Crystal & Space group & System & Method & Electronic density of states near the Fermi level (within about 0.2 eV) [states/eV per atom] \\
\hline
VPtB & Cmcm & (001) surface, 7.3 Å film & DFT (PBEsol) & 0.816 \\